Simulation summary

Within r2SCAN on HSE06 geometries, Re on Si's site in 4H-SiC [P63mc] (4H polytype, charge 0, spin 1/2, on the hexagonal site of Si, about Cs symmetry, nucleus: Si with 4 C at 1.86 to 1.89 Å, 3.11 Å from the atom with the most spin) (remark: a mean over unlike nuclei or directions; the isotropic part lacks core polarization) is found to have a ²⁹Si Fermi contact term of -22.5 MHz and an axial component b of the ²⁹Si hyperfine tensor (A∥ = a + 2b) of -3.22 MHz. Ge at a substitutional site next to Au at a substitutional site in diamond cubic silicon (charge 0, spin 3/2, about C3v symmetry, nucleus: Si with 4 Si at 2.35 to 2.36 Å, 5.91 Å from the atom with the most spin, mean of 3 alike) was studied in DD-PBE0 on HSE06 geometries (remark: the ground state is unsure; the isotropic part lacks core polarization), where its ²⁹Si Fermi contact term equals -7.19 MHz and its axial component b of the ²⁹Si hyperfine tensor (A∥ = a + 2b) equals -1.54 MHz.